Calculated properties

With LAK, we obtain for carbon in place of oxygen in a stack of (010)-oriented monoclinic HfO2 between (110)-oriented tungsten electrodes with 5.6 additional oxygen atoms per square nanometer (mixed Hf/W site (2 Hf, 2 W), 1.5 Å from the electrode's outermost plane at interface 1, 9.4×10¹³ cm⁻²) (remark: one site in one model; not checked against measurements) a formation energy at the electrode's Fermi level (against graphite and O2 molecules) of 4.59 eV. With DFT (r2SCAN), we obtain for Al substituting for Hf in an orthorhombic Hf0.5Zr0.5O2 capacitor with W(001) electrodes (o-phase Hf0.5Zr0.5O2, distance to outer electrode plane 3.1 Å (interface 1), site CN = 6 (O), 7.5×10¹³ cm⁻²) (remark: one site in one model; not checked against measurements) a formation energy at the electrode's Fermi level (against fcc Al and hcp Hf) of 2.07 eV.